DFT results

compound; symmetry; case; method; remark; result
Cs2NaYF6; Fm-3m; -; DFT-LDA; -; "frequency of the lowest Γ-point optical mode (negative values denote imaginary frequencies) 74.31 1/cm; direction-averaged optical dielectric constant 2.436; orientationally averaged refractive index in the long-wavelength limit 1.561; optical birefringence (extraordinary minus ordinary) 0.000"
S₈TaV; P422; -; PET-OMat-S (machine-learned potential); -; frequency of the lowest Γ-point optical mode (negative values denote imaginary frequencies) 137.5 1/cm
LuO₃Y; P3m1; biaxial ε∥ = +1.5%, (0001) plane; DFT (PBE); -; "frequency of the lowest Γ-point optical mode (negative values denote imaginary frequencies) 114.2 1/cm; direction-averaged optical dielectric constant 4.484; orientationally averaged refractive index in the long-wavelength limit 2.118; optical birefringence (extraordinary minus ordinary) -0.029"
B3PAsSb; P3m1; -; DFT (PBE); -; frequency of the lowest Γ-point optical mode (negative values denote imaginary frequencies) 104.6 1/cm
InPd₅Sn; R3m; -; PET-MAD-S 1.6 (machine-learned potential); -; frequency of the lowest Γ-point optical mode (negative values denote imaginary frequencies) 39.63 1/cm
wurtzite indium phosphide; P6₃mc; +1.5% [0001] uniaxial strain; DFT (r2SCAN); -; frequency of the lowest Γ-point optical mode (negative values denote imaginary frequencies) 55.33 1/cm
Ge4SeS3; Pm-3m; -; PET-OMat-S (machine-learned potential); -; frequency of the lowest Γ-point optical mode (negative values denote imaginary frequencies) -134.9 1/cm
Ag₃Hg₃P₂; Pmmm; -; SevenNet-0 (machine-learned potential); -; frequency of the lowest Γ-point optical mode (negative values denote imaginary frequencies) -78.80 1/cm
Nb₂O₆SnSr; P4/mmm; -; MACE-MPA-0 (machine-learned potential); -; frequency of the lowest Γ-point optical mode (negative values denote imaginary frequencies) -58.96 1/cm
α-cristobalite silica; P4₁2₁2; -; BKS (force field); -; frequency of the lowest Γ-point optical mode (negative values denote imaginary frequencies) 103.6 1/cm
Al₃As₂P; P6₃mc; -; PET-OMat-S+D3(BJ) (machine-learned potential); -; frequency of the lowest Γ-point optical mode (negative values denote imaginary frequencies) 45.15 1/cm
AgCuIrPt; P3m1; -; MACE-MPA-0 (machine-learned potential); -; frequency of the lowest Γ-point optical mode (negative values denote imaginary frequencies) 51.54 1/cm
ordered ZrS₀.₅Se₁.₅; P3m1; -; GFN1-xTB (tight binding); doubtful: it relaxed to a cell whose proportions differ from the given one's by over 8%; frequency of the lowest Γ-point optical mode (negative values denote imaginary frequencies) 18.61 1/cm
zinc oxide; -; -; PET-MAD-S 1.6 (machine-learned potential); -; frequency of the lowest Γ-point optical mode (negative values denote imaginary frequencies) 91.45 1/cm
rock-salt niobium carbide; -; biaxial ε∥ = -2.4%, (001) plane; MEAM (force field); -; frequency of the lowest Γ-point optical mode (negative values denote imaginary frequencies) 476.5 1/cm
Au3InGe4; P-3m1; -; PET-MAD-S 1.6 (machine-learned potential); -; frequency of the lowest Γ-point optical mode (negative values denote imaginary frequencies) 13.62 1/cm